Simulation summary

compound & system & functional & remark & result \\
\hline
4H-SiC & O_C–C_Si, 4H polytype, charge 0, Cs symmetry, atom: the defect's C, with 3 C as neighbours & RPBE at r2SCAN's lattice & - & ω_E (stiffest axis, all other atoms clamped) 784 cm^-1 \\
Si & Siᵢ, charge 0, Cs but nearly C2v symmetry, atom: the defect's Si, with 6 Si as neighbours & r2SCAN & the structure may be metastable in r2SCAN & ω_E (stiffest axis, all other atoms clamped) 375 cm^-1; single-atom vibrational frequency along the axis of intermediate stiffness with all other atoms frozen 273 cm^-1; Einstein wavenumber along the softest principal axis (all other atoms fixed) 219 cm^-1; largest wavenumber from the one-atom partial Hessian (rest of the 64-site supercell frozen, one k-point) 382 cm^-1 \\